Computed values

* MoO2Br2* dissociation to MoOBr2* + O* on O/Mo(321) with an initial coverage of 10.8 O atoms/nm², 1.11 nm² cell: harmonic transition-state theory on RPBE//rev-vdW-DF2 (remark: the barrier may be too high, as the path starts above the reactants' lowest state; the saddle has no imaginary mode on a rigid slab; the surface itself rearranges; the layer rearranges into a higher form than its reference, and a lower one may exist; may be too fast, as any rise to the separated fragments isn't counted) log10 of the reaction probability per collision from the gas (300 °C, if the layer doesn't block it) -5.6